- tetragonal TaNTe in P4/nmm: r²SCAN+D3(BJ) density of states within about 0.2 eV of the Fermi energy 0.440 states/eV per atom
- hexagonal MoRuAl in P-6m2: r2SCAN D_calc 8.511 g/cm^3, average distance from each atom to its closest neighbor 2.567 Å, length of lattice vector a 4.251 Å, cell length c 2.792 Å, ⟨dNN⟩ (Al site, 3-fold coordination) 2.454 Å
- WV2C in Cmcm: PET-OMat-S (machine-learned potential) average volume per atom 11.5 Å^3/atom
- orthorhombic ordered K₀.₅Na₀.₅TaO₃ in Amm2, +4.5% biaxial (001) strain at constant perpendicular cell length: HSE06@PBE calculated smallest direct gap 4.160 eV
- triclinic ordered Sr₀.₅Ca₀.₅Ti₂O₅ in P1, -3% biaxial (100) strain at constant perpendicular cell length: PBEsol strain-induced change in total energy 19.70 meV/atom, mean in-plane stress (negative in compression) -8.375 GPa
- tetragonal Cu₁₂Zn₃Sn in P4/mmm: r2SCAN density of states within about 0.4 eV of the Fermi energy 0.272 states/eV per atom
- monoclinic ordered In₂S₀.₅Te₂.₅ in C2/m: HSE06 (remark: doubtful: this method may have relaxed the cell to another structure than the given one) average volume per atom 31.6 Å^3/atom
- LaZnHfAs3 in P21/m, +1.2% uniaxial strain along [001]: r2SCAN calculated energy band gap 0.00 eV